Calculated properties

Pt3GeC32S16F48 (P-1) by HSE06 -> calculated band-gap energy 1.1 eV
Mg4Te3Se (I-42m) by r2SCAN+rVV10 -> ρ 3.70 g/cm3, formation energy ΔE_cp relative to the most competing phases 15 meV per atom, energy of cohesion 3.31 eV/atom
La15YSi24O72 (P1) by HSE06 -> calculated band-gap energy 6.1 eV
Ba2Hf3O8 (C2/m) by HSE06 -> calculated smallest direct band-gap energy E_g,dir 5.77 eV